Calculated properties

Crystal & Case & Theory & Remark & Result \\
\hline
rearranged NH$_2$/NH-functionalized a-Si$_3$N$_4$ surface & one impact of a neutral 50 eV Ar atom, off-normal angle 55°, line of incidence missing H at 2.4 Å below the top by 1.34 Å and N at 3.0 Å below the top by 1.36 Å, substrate at 0 K, z measured downward from the highest host atom, z < 0 above & r2SCAN molecular dynamics & one trajectory, not a mean; a learned potential made the glass & projectile's kinetic energy 151 fs into the simulation 12.50 eV \\
amorphous SiO2 with 2.1 OSiMe3 and 2.1 OH per nm² & one impact of a neutral 25 eV Ar atom, incident along the normal, on a line that passes 1.65 Å from H 1.5 Å above the top and 0.92 Å from O 1.2 Å below the top, slab at 0 K, depths below the host's highest atom, negative above it & r2SCAN molecular dynamics & the total energy wasn't well conserved; one trajectory, not a mean; a learned potential made the glass & projectile's kinetic energy 1.2 fs into the simulation 25.02 eV; projectile's kinetic energy 7.1 fs into the simulation 24.96 eV; projectile's kinetic energy 13 fs into the simulation 24.68 eV; projectile's kinetic energy 19 fs into the simulation 23.97 eV; projectile's kinetic energy 25 fs into the simulation 23.18 eV; projectile's kinetic energy 31.1 fs into the simulation 21.96 eV \\
free sheet of graphene & one impact of a neutral 50 eV Ar atom, incident at 55° from the normal, on a line that passes 1.92 Å from C at the top and 1.27 Å from C at the top, slab at 0 K, depths below the host's highest atom, negative above it & r2SCAN molecular dynamics & one trajectory, not a mean & projectile's kinetic energy 0.8 fs into the simulation 50.03 eV; projectile's kinetic energy 5 fs into the simulation 49.98 eV; projectile's kinetic energy 9.2 fs into the simulation 49.74 eV; projectile's kinetic energy 13.4 fs into the simulation 48.86 eV; projectile's kinetic energy 17.6 fs into the simulation 46.29 eV; projectile's kinetic energy 21.9 fs into the simulation 41.70 eV \\
reconstructed amorphous Al$_2$O$_3$ with F & one impact of a neutral 25 eV Ar atom, polar angle 0°, aim offset 0.1 Å from the middle of the largest open gap between the top atoms, incoming line 0.39 Å from Al (1.4 Å below top) and 1.55 Å from O (0.9 Å below top), 0 K substrate, depths below the host's highest atom, negative above it & r2SCAN molecular dynamics & one trajectory, not a mean; a learned potential made the glass & projectile's kinetic energy 1.2 fs into the simulation 25.03 eV; projectile's kinetic energy 7.1 fs into the simulation 25.02 eV; projectile's kinetic energy 13 fs into the simulation 24.57 eV; projectile's kinetic energy 19 fs into the simulation 21.53 eV; projectile's kinetic energy 25.2 fs into the simulation 7.91 eV; projectile's kinetic energy 28.2 fs into the simulation 2.45 eV \\